Simulation summary

Compound & System & Theory & Remark & Result \\
\hline
sinoite (N$_{2}$OSi$_{2}$) & interstitial F atom & r²SCAN with HSE06 band edges & a lower state may be missing; the host's gap may be too narrow & transition level ε(1+/0) measured from the VBM 0.87 eV; transition level ε(1+/0) measured down from the CBM 5.75 eV; transition level ε(0/1-) measured from the VBM 1.27 eV; transition level ε(0/1-) measured down from the CBM 5.35 eV \\
the gas-phase reaction Zn(C2H5)F → ZnHF + C2H4 & - & transition-state theory on ωB97M(2)//PBE0-D3(BJ) with Lindemann falloff & the same calculation in ωB97M-V missed its lab check on main-group rates & log10 of the first-order rate constant in s⁻¹ at 300 °C under 100 Pa of N$_{2}$ -8.5 \\
amorphous phase of In-Ga-Zn-O with 1:3:6 cation stoichiometry & O atom (bonded to 4 Zn; 2.90 Å from the defect) at an O vacancy (charge 0; the missing O was bonded to 2 Ga and 1 Zn; nearest metals Ga at 1.3 Å, Ga at 1.3 Å, Zn at 3.0 Å, Zn at 3.0 Å and Zn at 3.5 Å) & r2SCAN & such values missed their lab check; a learned potential made the glass; includes a lasting rearrangement of the glass; the sign means little, as η is near 1 & C_Q(¹⁷O) 3.46 MHz; η$_{Q}$ 1 \\
Ga$_{2}$O$_{3}$ in the amorphous phase & O atom (bonded to 3 Ga; 2.71 Å from the defect) at interstitial H (charge -1; as a hydroxyl; nearest metals Ga at 2.4 Å, Ga at 2.4 Å, Ga at 2.8 Å, Ga at 3.2 Å and Ga at 3.4 Å) & HSE06 on r²SCAN geometries & such values missed their lab check; a learned potential made the glass; metals trap two of the electrons, and in HSE06 such forms are almost never as stable as charge +1; includes a lasting rearrangement of the glass & C_Q(¹⁷O) 5.63 MHz \\